TiPtAg (I4mm, tetragonal) by HISS → volume per atom 16 Å3/atom
HfRuRh2B (P4/mmm, tetragonal) by revTPSS → DOS near E_F (about ±0.2 eV) 0.568 states/eV per atom
Ti3Rh2Pd (P4/mmm) by WC → DOS near E_F (about ±0.2 eV) 1.310 states/eV per atom, largest local spin magnetic moment μ_spin 0.001 μB
Ti4WCo5 (P4/mmm, tetragonal) by DFT-PBEsol (remark: doubtful) → spin polarization near the Fermi level -4.47 %
TlNaCdO2 (C2/m, monoclinic) by MACE-MPA-0 (machine-learned potential) → volume per atom 19 Å3/atom
RaSrSe2 (R-3m, rhombohedral) by DFT-PBEsol → volume per atom 34 Å3/atom
antifluorite Mg2Ge (Fm-3m) by DFT (LDA) → volume per atom 21 Å3/atom
SeO2 (P42/mbc), -3% biaxial strain in the (001) plane, other dimensions held by AK13 → calculated smallest direct gap 4.272 eV
Mg2C (Fm-3m) by PET-OMat-S (machine-learned potential) → volume per atom 14 Å3/atom
SrAg2SeTe (P3m1) by DFT-PBEsol (remark: doubtful: the gap is so narrow that the bands may be inverted) → hole effective mass (harmonic mean over directions) 0.138 m0
Sr4S3Se (Pm-3m) by PET-OMAD-S (machine-learned potential) → volume per atom 27 Å3/atom
wurtzite zinc selenide (P63mc, hexagonal), uniaxially strained by +0.5% along [11-20] by DFT-PBEsol → calculated smallest direct gap 1.258 eV [experiment: unstrained ZnSe (wurtzite, P63mc): band gap 2.8 eV]